Simulation summary

crystal & space group & system & method & remark & result \\
\hline
Bi$_{4}$SrTe$_{7}$ & P$\bar{3}$m1 & - & optB86b-vdW & - & volume 35 Å3/atom \\
Bi$_{2}$Sr$_{2}$S$_{5}$ & P$\bar{3}$m1 & - & r2SCAN+rVV10 & - & volume 27 Å3/atom \\
scheelite-type sodium yttrium double molybdate & I$\bar{4}$ & - & the study of doping limits (r2SCAN, against HSE06's band edges) & - & n-type Fermi-level limit below E$_{C}$ 0.47 eV; p-type doping limit relative to the valence band maximum 2.29 eV \\
GaFe$_{6}$ & R$\bar{3}$m & (11$\bar{2}$0) surface & DFT (r2SCAN) & - & E$_{vac}$ − E$_{F}$ 4.7 eV \\
Ti$_{6}$CdN$_{4}$ & Cmcm & - & DFT-PBEsol & - & volume 12 Å3/atom \\
ordered HfAs$_{0.5}$P$_{0.5}$ & P6$_{3}$/mmc & (10$\bar{1}$0) surface & DFT (r2SCAN) & on (10−10), next to Hf & DFT-r2SCAN energy of side-by-side NH$_{3}$ dissociation products -2.14 eV \\
Y5SnTe5 & C2/m & (001) surface & r2SCAN+rVV10 & - & E$_{vac}$ − E$_{F}$ 4.1 eV \\
AlTa$_{3}$C$_{2}$ MAX phase & - & isolated Li solute atom & DFT (r2SCAN) & - & lithium heat of solution 0.94 eV; ΔH$_{sol}$(Li) at saturation 1.01 eV; misfit volume of Li 1.5 Å³ \\
ordered CeSb$_{0.8}$As$_{0.2}$ & I4/mmm & - & r2SCAN+rVV10 & - & volume 32 Å3/atom \\
InPd$_{5}$As & P4/mmm & - & DFT (r2SCAN) & - & rigidity modulus 59 GPa; E-modulus 158 GPa \\
antiperovskite CuFe$_{3}$N & - & - & DFT (r2SCAN) & - & crystal density 7.51 g/cm^3; energy relative to the most stable decomposition products 70 meV atom⁻¹; cohesive energy per atom 4.54 eV atom⁻¹; N(E$_{F}$) 0.63 per eV per atom \\
cubic Laves phase Al$_{2}$Tm & - & - & DFT (r2SCAN) & - & square root of the Fermi-surface average of v_F² 4.42 10⁵ m/s; a-axis plasma energy ħω_p 4.00 eV; ω$_{p}$,b 4.00 eV; plasma frequency along the c axis 4.00 eV \\
BeCoTa$_{4}$ & P4/mcc & (3 1 0) surface, spin polarization neglected & DFT (r2SCAN) & - & surface energy σ 2.9 J m⁻² \\
BaTm2O4 & Cmcm & - & DFT (r2SCAN) & - & volume 15 Å3/atom \\
Sn$_{3}$AuSe$_{2}$ & P4/nmm & - & DFT (r2SCAN) & - & crystal density 6.82 g/cm^3; energy relative to the most stable decomposition products 153 meV atom⁻¹; cohesive energy per atom 3.24 eV atom⁻¹; N(E$_{F}$) 0.24 per eV per atom \\
clinohedrite (CaZnSiO$_{4}$·H$_{2}$O) & - & - & hybrid DFT (HSE06) & - & calculated VBM–CBM gap 5.6 eV \\